Calculated properties

compound, space group, method, aggregate shear modulus [GPa], Young's modulus (isotropic average) [GPa], ν_iso, elastic stiffness constant C11 [GPa], elastic stiffness constant C12 [GPa], elastic stiffness constant C13 [GPa], experimental value
hexagonal Cs2O12TeW3, "P63, hexagonal", HSEsol, 30.0, 76.9, 0.283, 170, 68.9, 29.5, -
cubic Cr2FeO4, "Fd-3m, cubic", r²SCAN+rVV10, 62.7, 170, 0.358, 259, 170, 170, "shear modulus 104.9 GPa (chromite, spinel, single crystal, 298 K), C11 322 GPa (chromite, spinel, single crystal, 298 K), C12 144 GPa (chromite, spinel, single crystal, 298 K)"